Simulation summary

crystal  space group  functional  largest on-site spin moment [μB]
MgMnC₂O₆  R3̄  DFT (PBEsol)  4.345